First-principles data

With a mean-field microkinetic model on RPBE//rev-vdW-DF2 (worse than guessing on published processes), we obtain for thermal ALD of TiAl on Al-terminated γ-TiAl(110) from Ti(N(CH3)2)2Cl2, then Al(CH3)2Cl, then H2 (doses: 10 Pa for 2 s then 100 Pa for 10 s then 100 Pa for 10 s, with 5 s purges) (remark: this model missed its lab check; growth from the precursor alone may be false; the model has no sink for the precursor's carbon, so any that stays limits growth; saturation is unsure, as dense layers rebuild the surface; no growth of TiAl, with solid C favoured; that may be false, as this functional puts deposition too far uphill) a net per-cycle Al growth at 300 °C of 0.00 atoms/nm² and a net per-cycle Ti growth at 300 °C of 0.00 atoms/nm².

Calculations on the reaction Ti(HN(CH3)2)(NH2)(Cp)* → Ti(NH2)(Cp)* + HN(CH3)2* on N/Ti-terminated TiN(100) with r²SCAN+rVV10//rev-vdW-DF2 (remark: the same calculation in rev-vdW-DF2 missed its lab check) yield a barrier height from the adsorbed reactant to the transition state of 0.26 eV.

Calculations on dicarbonyl(cyclopentadienyl)(ethyl)ruthenium adsorbed on a full inhibitor layer of acetylacetone (enol) (bound by Hacac + NH2* → C5H7O2* + NH3; 3.4 per nm²) on amorphous Si3N4 surface with 4.3 NH2 nm⁻² and 4.3 NH nm⁻² (cell footprint 1.16 nm², gas pressure set to 10 Pa) with transition-state theory on r²SCAN+rVV10 (remark: not checked against measurements; one patch of a glass that a learned potential made; the slab has a lower form; with estimated vibrations) yield a log10 of the equilibrium fractional coverage by the intact molecule at 250 °C, ignoring reactions of -8.4.

With HSE06-D3(BJ)//r²SCAN+rVV10, we obtain for the reaction O-H* + MoO2Cl2 → O-MoO2Cl* + HCl at a full inhibitor layer of (dimethylamino)trimethylsilane (bound by SiMe3(NMe2) + H* → SiC3H9* + C2H7N; 2.5 per nm²), less one molecule per cell, on low-cristobalite SiO2(101) carrying 4.9 single (non-geminal) silanols per nm² (1.63 nm² of surface per supercell) (remark: not checked against measurements) a transition-state energy relative to the separated reactants of 0.01 eV, a reaction barrier from the adsorbed state of 0.85 eV, a reaction energy before product desorption, relative to the separated reactants of -0.34 eV and an overall energy change of reaction from isolated reactants to isolated products of -0.23 eV.

Calculations on a Zr atom occupying a W lattice site in 2H-tungsten disulphide with hybrid DFT (HSE06) yield a ZPL position for electron capture by a center of charge -1 of 0.83 eV, a lattice relaxation energy for electron capture by the -1 charge state of 0.02 eV, a photoluminescence peak energy for radiative recombination of a conduction-band electron with the defect in charge state -1 of 0.81 eV and a 300 K emission peak width (FWHM) for capture of a CBM electron by the -1 charge state of 0.08 eV.

Calculations on substitutional F at the O site in amorphous Ga2O3 (at an O site with original Ga–O bond lengths of 1.79, 1.86 and 1.98 Å, E_F at the CBM, referenced to ½F2 and ½O2) with DFT (r2SCAN) (remark: a learned potential made the glass; not checked against measurements; one site in one model; the ion has left its site, so it's more like an interstitial near a neutral vacancy) yield a ΔE_f (charge -1) of 0.79 eV.

Calculations on the reaction B-C + H2 → B-H + H-C of one molecule with one B-C bond in Si28B24N54C8H10 model of amorphous SiBCN with 8 at.% hydrogen (at one 1.42 Å bond picked for a low product, with the attacked B bonded to 1 N and 1 C, and the leaving C to 1 B and 2 Si at angles of 117° and 125° to the bond) with r²SCAN+rVV10 (remark: not checked against measurements; the glass is a bond-switching model; this glass's gap and easiest reactions may be those of defects) yield an energy of the molecular precursor state relative to the gas-phase molecule plus the empty glass of -0.19 eV.

Calculations on the reaction Zr(C2H5)2* + 2 F* → ZrF2(C2H5)2(g) at the added Zr atom (originally bonded to 6 F) on β-ZrF4(100) with one added ZrF4 unit (periodic surface cell, 1.54 nm² in area) with rev-vdW-DF2//r²SCAN+rVV10 (remark: not checked against measurements) yield an etch product desorption energy of 1.89 eV.

With rev-vdW-DF2, we obtain for a single Si adatom on bare CoSi2(111), ending in a Si-Co-Si trilayer (remark: not checked against measurements) a ΔE_ads from the free atom (negative = exothermic) of -4.806 eV.

Calculations on an adlayer of RuCp on Ru(0001) (slab area 1.59 × 10⁻¹⁴ cm² per cell) with rev-vdW-DF2 (remark: not checked against measurements) yield an E_form per adsorbate (mean, 4.4 nm⁻², reference states Ru(s), CH4(g), H2(g)) of 5.25 eV.

With RPBE + harmonic transition-state theory on rescaled rev-vdW-DF2 geometries and vibrations, we obtain for H migration at Ir(100) (toward the bulk) (H areal density 1.7 nm⁻², initial state: most stable subsurface site ≤ 2.15 Å deep, final state: most stable site 2.15–4.3 Å deep, no tunneling) (remark: the real surface reconstructs, unlike this one) a decimal logarithm of the rate constant k in reciprocal seconds at 200 °C of 9.1, a decimal logarithm of the rate constant k in reciprocal seconds at 300 °C of 9.7 and a decimal logarithm of the rate constant k in reciprocal seconds at 400 °C of 10.2.

Calculations on W in place of one Si atom 4.5 Å below the Si-terminated hexagonal MoSi2(10-11) surface with BEEF-vdW on rescaled rev-vdW-DF2 geometries (remark: the same calculation in rev-vdW-DF2 missed its lab check on pure metals) yield an E_sub (W replacing Si, solid W and Si as references) of 2.51 eV.

With r²SCAN ΔSCF on r²SCAN+rVV10 geometries, we obtain for a surface Hf atom (bonded to 6 O, and to F of the adsorbate; 0.8 Å below the adsorbate-free surface's top heavy atom) beside reacted ClF3 (split into ClF (on O) and 2 × F (on Hf)) on clean m-HfO2(-111) (surface coverage 0.76 nm⁻²) (remark: its lab check passed, but had no case like this; its calibration, in a metal, may not carry over; other products may be lower; less sure for a transition metal in a compound) a Hf 4f7/2 core ionization energy (relative to the vacuum level of the surface with no adsorbate, calibrated using one experimental peak) of 21.51 eV.

Calculations on B migration by the interstitial mechanism in Al3Sc (Pm-3m) (at the highest saddle for diffusion in three dimensions, B next to 4 Al and 2 Sc) with DFT (r2SCAN) yield a closest B-Al contact of 1.96 angstrom, a closest B-Sc contact of 2.31 angstrom, a d(B–nearest ideal Al site) of 1.50 angstrom and a B hop length of 2.33 angstrom.

With r²SCAN+rVV10, we obtain for the removal of one surface atom as SiI4(g) on Si0.5Ge0.5(100)-(2×1), with one H on each dimer atom, after replacing 4.9 H per nm² by I (periodic surface cell, 1.23 nm² in area) (remark: not checked against measurements; an upper bound; one random arrangement of the alloy) a lowest removal energy found among the sites, with any ligands supplied by the surface of 5.09 eV.

Calculations on the dissociation of adsorbed Ta(NH3)I2 to adsorbed TaI2 and NH3 on N-terminated ε-TaN(10-11) with rev-vdW-DF2 (remark: this method missed its lab check) yield a barrier height from the adsorbed reactant to the transition state of 1.17 eV.

With HISS, we obtain for an O vacancy near the interface of Al2O3 on cation-terminated In0.5Ga0.5As(001) (0.8 Å into the amorphous Al2O3 from interface 2, the lower cation-terminated (001) face of In0.5Ga0.5As against Al2O3, at a site bonded to 1 Al + 1 Ga + 1 In) (remark: one site in one model; a metastable level in HSE06; includes a wider rearrangement of the stack; a lower structure may be missing; the same calculation in HSE06 missed its lab check) a Fermi level position above the In0.5Ga0.5As VBM where the stable charge state changes between +2 and +1 of 0.52 eV.

With ωB97M-V//ωB97X-D3(BJ), we obtain for the gas-phase dissociative electron attachment e⁻ + toluene → C7H7⁻ (SMILES Cc1[c]cccc1) + H (remark: not checked against measurements) an E_th (thermochemical, 0 K) of 3.68 eV.

With DFT-LDA, we obtain for w-ZnO:Be with Be at 8.33% of cation sites (fully relaxed, single Zn44Be4O48 SQS) (remark: not checked against measurements) an electromechanical coupling coefficient k_t² of 6.9 %.

With r²SCAN+rVV10, we obtain for one Kr atom in SiO2 (amorphous, Si:OH = 6:1, model formula Si36O75H6) (single-cell bottleneck in a ring containing 12 silicon and 12 oxygen atoms, center-to-nearest-atom distance 2.28 Å in the pristine glass, closest approach 2.83 Å between Kr and O) (remark: the glass is a bond-switching model) a site-to-site jump distance across the barrier of 3.9 angstrom, a maximum host-atom displacement between the endpoints of the migration step of 0.9 angstrom, an energy barrier for that single jump from its higher-energy side at coarser settings of 0.05 eV and a saddle-point energy of that single hop relative to its lower-energy endpoint (lower-precision settings) of 0.98 eV.

With r²SCAN ΔSCF, we obtain for a Li atom occupying a Zn lattice site adjacent to a Sn atom occupying a Ga lattice site in InGaZnO4 (IGZO) (P2/m) (Ga and Zn ordered in rows, charge 0, atom: Li with 5 O at 1.92 to 2.47 Å, part of the defect) (remark: such values missed their lab check, which had only other elements) a Li 1s core-level shift with respect to Li_Zn in the -1 charge state of 0.52 eV, a Li 1s BE shift due to initial-state effects, relative to the Li-on-Zn defect at q = -1 of 0.49 eV and a final-state component of the Li 1s CLS (vs. Li_Zn with q = -1) of 0.03 eV.

Calculations on ZrN (Fm-3m) (in tension along [100], other stresses relaxed) with RPBE (remark: past the first instability in r2SCAN) yield a true axial stress σ_t under 10% tensile strain of 25.2 GPa, a true axial stress σ_t under 12.5% tensile strain of 25.4 GPa and a true axial stress σ_t under 15% tensile strain of 24.6 GPa.

Calculations on SiOC(CH3)(CHC(CH3)(O)) adsorbed on the Co(0001) surface with rev-vdW-DF2 (remark: this method missed its lab check; some starts fell apart, so it may be short-lived) yield a formation energy (gas-phase reference states: CH4, H2O, SiH4, H2) of 3.38 eV.

Calculations on the reaction Si-H + H2O → Si-OH + H2 of one molecule with one Si-H bond in amorphous H12Si108 (a-Si:H, 10 at.% H) (at one 1.49 Å bond picked as typical, with the attacked Si bonded to H at 1.49, H at 1.49, Si at 2.30 and Si at 2.30 Å, and the leaving H to 1 Si) with r²SCAN on r²SCAN+rVV10 geometries (remark: barely checked against measurements; a learned potential made the glass; probably about 0.2 eV too low, to judge by coupled cluster on molecules) yield an activation energy relative to the molecule's lowest-energy state next to the bond of 1.19 eV.